Task: estimate the DFT (PBEsol) result for Sn3Si11 (R3m).
Answer: mean atomic volume 22.8 Å3/atom

Task: estimate the SCAN result for Sc2S (P-3m1) (ε_[1-100] = +3.6%, uniaxial).
Answer: mean density of states in a window of roughly ±0.2 eV centred on E_F 1.012 states/eV per atom and ⟨v_F⟩ 2.426 10⁵ m/s